Simulation summary

We ran DFT-r2SCAN on rock-salt magnesium sulfide in Fm-3m and found that its average electron effective mass is 0.35 mₑ.

We ran DFT-PBEsol on AgCsF6InRb in F-43m and found that its average electron effective mass is 0.44 mₑ.

We ran DFT (LDA) on the yttrium scandium indium nitride YSc2In2N5 in Imm2 ((001)-plane biaxial strain: +2%) and found that its average electron effective mass is 0.27 mₑ.

We ran DFT-r2SCAN on BaSr2Ti3O9 in P-3m1 (+2.25% biaxial strain in the (0001) plane) (remark: doubtful: the result may have an error that comes from the set-up or the analysis) and found that its average electron effective mass is 0.63 mₑ.